Calculated properties

1. MgCd7Be8O16 [#82]: r2SCANh magnetic moment per atom 0.00 μ_B/atom
2. Zn2AlO2N [#36]: an optimally tuned hybrid (PBE-based, with a spin-orbit correction) excess of the minimum direct energy gap over E_g as predicted by the optimally tuned hybrid 0.00 eV
3. Rh3BSb [#176]: DFT-r2SCAN theoretical energy band gap 0.00 eV
4. Ti5Ge [#65]: DFT-r2SCAN magnetic moment per atom 0.00 μ_B/atom
5. AgMnF4 [P21/c]: DFT-HSE06 theoretical energy band gap 3.49 eV
6. La7YSc8O24 [#8]: DFT-HSE06 average volume per atom 13.1 Å^3/atom
7. KCu4As2 [R-3m]: DFT-r2SCAN compression modulus 61 GPa
8. wurtsalt ZnZrN2 [#156]: r2SCANh magnetic moment per atom 0.00 μ_B/atom
9. Nd5TeSe4 [#12]: r2SCAN+rVV10 E_form -2.04 eV/atom
10. Y2PtGa3 [Cm], (20-1) surface: DFT-r2SCAN (remark: on the first side of (20−1), S next to Y, H to Pt and Y) kinetic barrier to dissociation of surface-bound H2S with the r2SCAN meta-GGA 0.24 eV, r2SCAN transition-state energy for H2S dissociation -0.582 eV
11. Ga2Si2O7 [C2/c]: r2SCAN+rVV10 weighted surface energy of the Wulff shape 1.13 J/m^2, surface area fraction of the dominant form on the equilibrium crystal shape 59 %, flatness of the equilibrium crystal shape 1.41, elongation of the equilibrium crystal shape 1.12, formation energy at a particle size of 5 nm -2.510 eV/atom
12. perovskite SrBiO3, (111)-oriented surface: DFT-r2SCAN energy change upon CO adsorption on a metal or metalloid ion -0.22 eV